[PBEsol] InMnGaF6(11-20) surface (space group P312, trigonal), 5.4 Å thin film: calculated bandgap = 2.45 eV
[r2SCAN] Fe3CoNi6 (space group P2_1/m, monoclinic): calculated bandgap = 0.00 eV
[HSE06] InCu5Ga2 (space group I4/mmm, tetragonal): calculated bandgap = 0.00 eV
[HSE06] In2Se (space group P2_1/m, monoclinic): calculated bandgap = 0.00 eV
[HSE03] Zr2Ag3(110) surface (space group I4/mmm, tetragonal), 4.7 Å thin film: calculated bandgap = 0.00 eV
[HSE03+SOC] Rh2Pt(0001) surface (space group P-3m1, trigonal), 13.2 Å thin film: calculated bandgap = 0.00 eV
[HSE06] Na3HoCl6 (space group P2_1/c, monoclinic): calculated bandgap = 5.74 eV
[PBEsol] MgPb2SSe2 (space group Imm2, orthorhombic): calculated bandgap = 0.41 eV
[HSE06] ScCuB(100) surface (space group Cmcm, orthorhombic), 5.1 Å thin film: calculated bandgap = 0.00 eV
[DD-r²SCANH] SrInGaS4 (space group I222, orthorhombic): calculated bandgap = 4.35 eV
[HSE06] Ni3CuAl2(110) surface (space group P4/mmm, tetragonal), 6.1 Å thin film: calculated bandgap = 0.00 eV
[rVV10] Hf5SSe8Te (space group Cm, monoclinic), nanosheet, layer number N = 1: calculated bandgap = 0.55 eV
[WC] SnS(001) surface (space group P2_12_12_1, orthorhombic), 8.3 Å thin film: calculated bandgap = 1.17 eV; vs experiment: bulk SnS (orthorhombic distorted rocksalt): band gap 1.1 eV
[PBEsol] InAlGa2P3Sb (space group Pm): calculated bandgap = 0.00 eV
[HSE06] KBaSb (space group P6_3/mmc, hexagonal): calculated bandgap = 0.84 eV
[HSE12s] Ag4In4Se3S5 (space group P1, triclinic): calculated bandgap = 1.59 eV
[HSE06] Cu2Sn3(0001) surface (space group P6_3/mmc, hexagonal), 6.3 Å thin film: calculated bandgap = 0.00 eV
[HSE12s] Ti3Nb3Ge2Si(10-10) surface (space group P-62m, hexagonal), 17.7 Å thin film: calculated bandgap = 0.00 eV
[HISS] NaGeP (space group P63mc), (10-10) surface, 12.5 Å film: calculated bandgap = 0.56 eV
[HISS] Bi2S2Se(010) surface (space group Immm, orthorhombic), 13.8 Å thin film: calculated bandgap = 1.73 eV
[LDA] SrRh2O6 (space group P-31m, trigonal): calculated bandgap = 0.00 eV
[PBEsol] Y4Rh2Au (space group R-3m, rhombohedral): calculated bandgap = 0.00 eV
[LDA] YScAgCu(110) surface (space group F-43m, cubic), 9.7 Å thin film: calculated bandgap = 0.00 eV
[HSE06] Y3C(010) surface (space group Immm, orthorhombic), 9.9 Å thin film: calculated bandgap = 0.00 eV